| compound | symmetry | system | functional | remark | result |
|---|---|---|---|---|---|
| trigonal SrZn<sub>2</sub>N<sub>2</sub> | P-3m1 | p-type transport | r²SCAN + SOC | The undoped crystal's own electrons and holes change the coefficient by 10 μV/K or more up to 10¹⁸ per cm³ at 900 K, and the second set's often at heavier doping and lower temperature too. Those values hang on the gap, and on giving electrons and holes the same relaxation time. r2SCAN usually makes a gap too narrow. HSE06 gives these bands a gap of 1.65 eV | Seebeck coefficient S at T = 600 K and doping concentration 1e+18 cm⁻³ 656 μV K⁻¹; Seebeck coefficient S at T = 600 K and doping concentration 1e+19 cm⁻³ 459 μV K⁻¹; Seebeck coefficient S at T = 600 K and doping concentration 1e+20 cm⁻³ 267 μV K⁻¹; Seebeck coefficient S at T = 600 K and doping concentration 1e+21 cm⁻³ 116 μV K⁻¹ |
| Sr3(BO3)P | P63/mmc | electrons | HSE06 + SOC | - | Seebeck coefficient S at T = 300 K and doping concentration 1e+18 cm⁻³ -350 μV K⁻¹; Seebeck coefficient S at T = 300 K and doping concentration 1e+19 cm⁻³ -167 μV K⁻¹; Seebeck coefficient S at T = 300 K and doping concentration 1e+20 cm⁻³ -57 μV K⁻¹; Seebeck coefficient S at T = 300 K and doping concentration 1e+21 cm⁻³ -59 μV K⁻¹ |
| orthorhombic SrO<sub>2</sub> | Pnma | - | r²SCAN | - | wavenumber of the most intense Raman band 883 1/cm; percent of the area under the Raman spectrum due to the strongest band 55; differential Raman cross section per unit volume of the strongest line 130 ×10⁻⁹ per cm per sr; Raman scattering efficiency dS/dΩ summed over all modes 240 ×10⁻⁹ per cm per sr; average electronic dielectric constant 2.97 |
| hexagonal K<sub>2</sub>GeF<sub>6</sub> | P6<sub>3</sub>mc | - | r²SCAN | signs depend on the cell's orientation | linear electrooptic coefficient r13 (ionic term) -0.20 pm/V; linear electrooptic coefficient r51 (ionic term) -0.07 pm/V; linear electrooptic coefficient r33 (ionic term) -0.09 pm/V |